First-principles data

rock-salt PbTe (Fm-3m), Re substituting for Pb, 12.5% Re by GGA-PBEsol (remark: doubtful) → net spin moment of the cell 0.407 μB, largest spin moment on one atom 0.297 μB
MgZrNb2O8 (C2), neutral magnesium-on-niobium antisite defect (site 1 of 2), 24-atom cell, from the pure elements by r2SCAN+rVV10 → defect formation energy 8.09 eV
FeSi2 (Cmce), Pd substituting for Si (site 2 of 2), 1 in 16 by HSE → calculated widest gap near the Fermi level 0.714 eV, calculated gap between filled and empty levels 0.714 eV; vs measured: undoped FeSi2 (β, Cmce): band gap 0.89 eV (direct, optical absorption)
Ga2AlInSe6 (Cm) by TM → mean electron mass 0.17 m_e
Mg3Y3PdCuAl (P3), neutral Pd-on-Y antisite, 27-atom cell by HSE → density of states within about 0.4 eV of the Fermi level 0.561 states/eV per atom
Ti3Mn8Al (P3m1), neutral manganese monovacancy (site 1 of 4), 36-atom cell by optB88-vdW → density of states within about 0.4 eV of the Fermi level 1.186 states/eV per atom, spin polarisation near the Fermi level 2.75 %, net spin moment of the cell 4.373 μB, largest spin moment on one atom 1.690 μB
ScNbCo2Sb2 (Pmn21) by HSE → lattice constant a 4.209 Å, lattice constant b 8.400 Å, lattice constant c 5.948 Å, density 7.885 g/cm³, mean distance to the nearest neighbour 2.487 Å, shortest distance between two atoms 2.375 Å
MnNiP (P4/nmm), (100) surface, 8.4 Å film by r²SCAN → density of states within about 0.2 eV of the Fermi level 0.554 states/eV per atom, spin polarisation near the Fermi level -4.02 %, largest spin moment on one atom 3.921 μB
GaAlNSb (Cc) by AK13 → calculated widest gap near the Fermi level 0.930 eV, calculated gap between filled and empty levels 0.930 eV
PtAg2Cu3 (Pmmm), (110) surface, 4.4 Å film by SevenNet-0 (machine-learned potential) → surface energy 1.07 J/m2
Cu2CdGeSe2Te2 (P1) by HSE → volume 26.0 Å³/atom
K2VBr6 (Fm-3m), (111) facet, 5.9 Å film by BEEF-vdW (remark: doubtful: it includes the strain energy of another functional's geometry) → surface energy 0.11 J/m2
Mg3BN3 (P4/mmm), P substituting for B, 1 in 8 by GGA-PBEsol (remark: doubtful: the moment doesn't fit the electron count, so bands are partly filled on this k-mesh) → net spin moment of the cell 1.333 μB, largest spin moment on one atom 0.119 μB
La2Ni2Zn (C2/m) by optB88-vdW → volume 20.7 Å³/atom
Pt2AuCu5 (I4/mmm) by EAM (force field) → volume 12.7 Å³/atom
VNi2Al3 (P4/mmm), (110) facet, 7.8 Å film by optB86b-vdW → calculated band gap 0.00 eV
Pt3Cu2In (C2/m) by r2SCAN+SOC → density of states within about 0.4 eV of the Fermi level 0.391 states/eV per atom
In6P5As (Pm), silicon atom occupying a phosphorus lattice site (site 2 of 5), 1 in 10 by PET-OMat-S (machine-learned potential) → substitution energy 1.49 eV
Cs2CaCd2S4 (C2/m), (010) facet, 6.3 Å film by HSE12 (remark: doubtful: the cell's symmetry or starting geometry may have kept it from a lower structure) → ionization energy 4.40 eV
Ba3SiCl2 (Immm), (100) facet, 4.7 Å film by GGA-PBEsol → electron affinity 1.86 eV
Mg2CdZnO4 (I-42m) by r²SCAN → volume 12.8 Å³/atom
CsCl-type RhAl by HSE → density of states within about 0.4 eV of the Fermi level 0.189 states/eV per atom
YSc2N3 (Pmmn), aluminum atom occupying a scandium lattice site (site 1 of 2), 1 in 8 by OFR2 (remark: doubtful: it includes the strain energy of another functional's geometry) → substitution energy 2.63 eV
ScHfN2 (R-3m), neutral hafnium monovacancy, 28-atom cell by GGA-PBEsol → density of states within about 0.4 eV of the Fermi level 0.155 states/eV per atom
CoAuIn (P3m1), (11-20) facet, 8.9 Å film by HSEsol → net moment 0.62 μB/atom
Ni2SnSb, (010) film, about 10 Å thick (on the ordered crystal's own axes) by LDA → density of states within about 0.2 eV of the Fermi level 0.594 states/eV per atom
Pt3Au2Cu4 (C2/m), (100) surface, 16.0 Å film by GGA-PBEsol → surface energy 1.91 J/m2
Zn2GaPN4 (I-4), (100) facet, 4.5 Å film by HSE → electron affinity 4.33 eV
Sc4SnC2Se (P-6m2), (11-20) facet, 6.8 Å film by PET-MAD-S 1.6 (machine-learned potential) → surface energy 1.48 J/m2
MgLa3Zn4 (R-3m), (10-10) facet, 7.3 Å film by HSE → work function 3.02 eV
LaB2C (R-3m), tantalum atom occupying a lanthanum lattice site (3-fold site), 1 in 6 by HISS → density of states within about 0.4 eV of the Fermi level 0.164 states/eV per atom
VSCl (C2/m), sheet, 2 layers by r2SCAN+D3(BJ) → net moment 0.67 μB/atom